ordered SnSi₂.₅Ge₁.₅C₂ (#160) by TM -> electronic density of states near the Fermi level (within about 0.4 eV) 0.188 states/eV per atom
Hf-Mn-Pt compound Hf₂MnPt₉ (#123), AFM stacking of FM (110) layers by r2SCAN -> electronic density of states near the Fermi level (within about 0.4 eV) 0.504 states/eV per atom, maximum spin magnetic moment on a single atom 4.168 μ_B
Cr3WTi2C6 (C2/m), -3% uniaxial strain along [010] by BEEF-vdW -> electronic density of states near the Fermi level (within about 0.4 eV) 0.568 states/eV per atom, spin polarisation near the Fermi level 34.38 %, maximum spin magnetic moment on a single atom 1.601 μ_B
copper indium germanide Cu₉In₂Ge (#123), (110) biaxial strain, ε∥ = +2%, ε⊥ = 0 by optB88-vdW -> electronic density of states near the Fermi level (within about 0.4 eV) 0.316 states/eV per atom
Mn-Ag-Al compound MnAg₅Al (#123) by PBEsol+SOC -> electronic density of states near the Fermi level (within about 0.4 eV) 0.439 states/eV per atom, maximum spin magnetic moment on a single atom 4.068 μ_B, maximum absolute local orbital moment 0.004 μ_B
Nb-Cu-Ir compound Nb₂Cu₃Ir (#194) by PBEsol -> electronic density of states near the Fermi level (within about 0.4 eV) 0.903 states/eV per atom
Zr-Ru-Zn compound Zr₈Ru₃Zn (#123) by BEEF-vdW -> electronic density of states near the Fermi level (within about 0.4 eV) 0.892 states/eV per atom
lanthanum nickel oxide LaNi₇O₁₂ (#204), under 6 GPa pressure by r2SCAN -> electronic density of states near the Fermi level (within about 0.4 eV) 0.271 states/eV per atom, spin polarisation near the Fermi level 9.42 %, maximum spin magnetic moment on a single atom 0.955 μ_B
D88 Ti₅Si₃ by r2SCAN -> electronic density of states near the Fermi level (within about 0.4 eV) 0.643 states/eV per atom
UCo4B (P6/mmm) by PBEsol+SOC (remark: doubtful) -> electronic density of states near the Fermi level (within about 0.4 eV) 1.306 states/eV per atom, maximum spin magnetic moment on a single atom 1.019 μ_B, maximum absolute local orbital moment 0.567 μ_B
ordered Ti₁.₅Zr₀.₅BiP (#187), under 2.5 GPa pressure by r2SCAN -> electronic density of states near the Fermi level (within about 0.4 eV) 0.469 states/eV per atom
tantalum tungsten molybdenum sulfide TaWMo₂S₈ (#156) by PBEsol -> electronic density of states near the Fermi level (within about 0.4 eV) 0.180 states/eV per atom